Within revM06, ordered GaTeCl0.5Br0.5 (Cm, No. 8) (at the lattice parameters of Al2Te2ClBr) is found to have a calculated Eg of 3.48 eV.
Pt3S2Se2Te2 (P3m1, No. 156) was studied in r2SCAN+rVV10, where its lattice parameter along the a axis equals 3.783 angstrom, its c equals 15.68 angstrom, its density equals 9.080 g/cm3, its mean distance to the closest neighbouring atom equals 2.529 angstrom, its minimum first-shell coordination distance d_min of Te equals 2.613 angstrom and its maximum distance from Te to its first-shell neighbors equals 2.630 angstrom.
Hg6S4SeTe (P3m1, No. 156) (under uniaxial strain of -3% in the [11-20] direction, other dimensions fixed) was studied in GGA-PBEsol, where its strain energy per atom equals 5.776 meV per atom and its uniaxial stress (tension positive) equals -2.256 GPa.
Within r²SCAN, ZnAuAlTe4 (I-4, No. 82) is found to have a formation energy from the elements of -0.25 eV/atom.
Within HSE, Zr7PtSi8 (Cm) is found to have a calculated Eg of 0.00 eV.
Within evGW@r2SCAN, C8H10INO (P-1, No. 2) is found to have a calculated minimum direct energy gap of 5.767 eV.
Within LAK, MgGeS3 (Pnma, No. 62) (remark: doubtful: it includes the strain energy of another functional's geometry) is found to have a formation energy from the elements of -0.60 eV/atom.
C24H18N6 (P-1, No. 2) (0.5 GPa) was studied in PET-OMAD-S+D3(BJ) (machine-learned potential), where its lowest Γ-point phonon frequency excluding acoustic modes (imaginary reported as negative) equals 37.58 cm-1.
Within HSE, MgZn6Se5Te2 (R3m) (+0.8% biaxial strain in the (0001) plane) is found to have a calculated Eg of 1.30 eV.
Zr2VCu3 (P4/mmm) was studied in GGA-PBEsol, where its lowest Γ-point phonon frequency excluding acoustic modes (imaginary reported as negative) equals 86.65 cm-1.
Within GGA-PBEsol, Tl2YBiS4 (Cmmm) (P2/m order with 62% unlike pairs) is found to have a mean atomic volume of 24.4 A^3/atom.
In2WO6 (C2/m, No. 12) was studied in r²SCAN, where its conduction-band effective mass equals 0.32 m₀.
CoPt2Cu3 (Pmmm) was studied in EAM (force field), where its bulk elastic modulus equals 164 GPa.
Within HSE, Cd2MgSe3 (Immm, No. 71) (at the lattice parameters of Ca2MgSe3) is found to have a mean distance to the closest neighbouring atom of 2.862 angstrom and an average Cd-site bond length (6 nearest neighbors) of 2.912 angstrom.
Within SevenNet-0 (machine-learned potential), CaPdPO6 (P312) is found to have a Voigt–Reuss–Hill shear modulus of 41.45 GPa, a Hill-averaged Young's modulus of 110.7 GPa, a c11 of 236.4 GPa, a c12 of 145.1 GPa, a c13 of 59.48 GPa and a c33 of 118.4 GPa.
Within rVV10, CCl2F3I (Cmce, No. 64) (+2.4% [001] uniaxial strain) is found to have a mean atomic volume of 21.0 A^3/atom.